Co4Y2Si3P in P4mm was studied in r2SCAN, where its average volume per atom equals 14.3 A^3/atom.

Within r2SCAN shifted to the HSE06 gap, MgB4O7 in Cmcm is found to have a zero-frequency electronic refractive index of 1.67, a high-frequency relative permittivity of 2.79, a n(589 nm) of 1.68, a long-wavelength birefringence of 0.017, a Δn at 589 nm of 0.018 and an Abbe number of 110.

Within r2SCAN, Sr3PdGa3 in C2/m is found to have a ρλ along the worst axis of 57.0 ×10⁻¹⁶ Ω m².

FeSb2 in Pnnm was studied in r2SCAN, where its mean Bader charge on iron atoms equals 0.10 e and its mean Bader charge on antimony atoms equals -0.05 e.

Within HSE06, SrBaAs2 in Cm is found to have a computed bandgap energy of 0.29 eV.

Within r2SCAN+rVV10, C7H15NO10Zn in P-1 is found to have an energy offset between the first and second valence bands of 0.01 eV.

Within HSE06, AuFrCl3 in I4/mmm is found to have a computed bandgap energy of 1.10 eV.

Within r2SCAN+rVV10, C14H18N12NiO8 in P-1 is found to have an average volume per atom of 9.5 A^3/atom.

Zr6Zn23As in Fm-3m was studied in r2SCAN, where its Zr 4d orbital occupancy per atom equals 3.8, its DOS-weighted average of E − EF over occupied Zr 4d states equals -2.35 eV, its Zn 3d orbital occupancy per atom equals 10, its DOS-weighted average of E − EF over occupied Zn 3d states equals -7.92 eV, its As 4s orbital occupancy per atom equals 1.5 and its DOS-weighted average of E − EF over occupied As 4s states equals -12.19 eV.

Ba5Ga5Pb in P-6m2 was studied in r2SCAN, where its Ba 5p orbital occupancy per atom equals 6.0, its DOS-weighted average of E − EF over occupied Ba 5p states equals -14.16 eV, its Ga 4s orbital occupancy per atom equals 1.3, its DOS-weighted average of E − EF over occupied Ga 4s states equals -5.84 eV, its Ga 4p orbital occupancy per atom equals 2.5 and its DOS-weighted average of E − EF over occupied Ga 4p states equals -2.36 eV.

BaBiRuO6 in P312 was studied in r2SCAN, where its B/G equals 2.55, its longitudinal sound velocity equals 4.62 km/s, its transverse sound velocity equals 2.35 km/s, its Debye sound velocity vD equals 2.63 km/s, its θ_Debye equals 309 K and its minimum lattice thermal conductivity equals 0.81 W m-1 K-1.

Within HSE06, MnSrCsCl6 in C2 is found to have a computed smallest direct band-gap energy Eg,dir of 2.07 eV.